According to r²SCAN+rVV10, orthorhombic lead zirconate (100) covered by β-PbF2(110) has a work of separation W_sep of 0.814 J/m^2, a shortest distance across the interface of 2.14 Å and an interface dipole Δ of -0.0799 eV.